Crystal	Space group	System	Method	Remark	a_iso(⁹¹Zr) [MHz]
monoclinic ZrO2	P21/c	Cl on O's site next to a vacancy of O, charge -2, spin 1/2, on the O site with 4 Zr at a mean 2.21 Å and the O site with 3 Zr at a mean 2.09 Å, about C1 symmetry, nucleus: Zr with 5 O at 2.13 to 2.45 Å and 1 Cl at 2.41 Å, 3.19 Å from the atom with the most spin	HSE06	hardly checked against measurements for such a metal; much of the isotropic part may be the PAW potential's error; the isotropic part is numerically unsure by about 3 MHz; the orbital term is left out, and may be large; the isotropic part lacks core polarization	-4.78